DFT results

| Crystal | Symmetry | System | observed | Functional | Result |
|---|---|---|---|---|---|
| NO₃Ti₄ | Pm-3m | - | - | DFT-r2SCAN | largest atomic moment 0.71 μB; magnetisation 0.04 T; size of the spin polarisation at Fermi level 1 % |
| Bi₂MgMnO₆ | C2/c | - | - | r²SCAN+U | density 8.30 g/cm³; energy above competing phases 9 meV/atom |
| Hf₃Lu₄O₁₂(10-4) surface | P-1 | - | - | DFT-r2SCAN | surface energy 1.12 J/m2 |
| GeLa₄S₃ | I4/mmm | - | - | DFT-r2SCAN | formation energy -2.12 eV/atom |
| Rh₄Sb₁₂Sn | Im-3 | - | - | DFT-r2SCAN | spin polarisation of the current, negative for the minority spin 0.00 %; lowest plasma frequency of any direction 2.86 eV; highest plasma frequency of any direction 2.86 eV; resistivity times mean free path 32.1 10⁻¹⁶ Ω m²; resistivity times mean free path, along the best axis 32.1 10⁻¹⁶ Ω m²; resistivity times mean free path, along the worst axis 32.1 10⁻¹⁶ Ω m² |
| GaInSe₄Zn | I-4 | - | - | r²SCAN+rVV10 | volume 25.1 Å³/atom |
| BiPtTe | P213 | - | - | DFT-r2SCAN | ratio of the second-greatest to the greatest of the three principal plasma energies 1; share of sunlight that a flat surface absorbs 45 %; transmittance of daylight through a film 200 nm thick 0.00 %; plasmonic quality −ε1/ε2 at 555 nm 0.00; reflectance at 555 nm 52 %; contrast of the reflectance between polarisations at 555 nm 0 points |
| C15b Ni₅Zr | - | - | - | DFT-r2SCAN | volume 12.2 Å³/atom |
| MgNi₂Y₆ | Immm | - | - | DFT-r2SCAN | bulk modulus 53 GPa |
| F₅LiZn₂ | C2/c | temperature: 300 | - | DFT-r2SCAN | lattice thermal conductivity in its best direction at 300 K by the Boltzmann equation in r2SCAN 1.94 W/(m K); mean lattice thermal conductivity with one isotope of each element at 300 K by the Boltzmann equation in r2SCAN 1.66 W/(m K); share of the heat-carrying phonons' scattering that is by four-phonon collisions at 300 K by the Boltzmann equation in r2SCAN 17.6 %; free path beyond which half of the heat is carried at 300 K by the Boltzmann equation in r2SCAN 7.6 nm; lattice thermal conductivity along a at 300 K by the Boltzmann equation in r2SCAN 1.66 W/(m K); lattice thermal conductivity along b at 300 K by the Boltzmann equation in r2SCAN 1.51 W/(m K) |
| CuGeSr | P-6m2 | - | - | DFT-r2SCAN | bulk modulus 58 GPa |
| ZrSiO4 | I41/amd | - | static permittivity = 12 (zircon, 293 K) | PBE0 | static dielectric constant 12.0 |
| Cu8GeS6 | Pna21 | - | - | MPB, on r²SCAN with the gap of HSE06 | least pitch of two waveguides at 1550 nm 1270 nm |
| NbMo4 | C2/m | (510) surface | - | DFT-r2SCAN | surface energy 2.92 J/m2 |
| Pt₃Sc₂Si₂ | Pbam | - | - | r²SCAN, with independent particles | film's extinction coefficient k at 365 nm 2.32; film's refractive index n at 365 nm 3.11 |
| wurtzite CdSe | P63mc | - | - | r²SCAN+rVV10 | lattice thermal conductivity in its best direction at 300 K by the Boltzmann equation in r2SCAN 5.73 W/(m K) |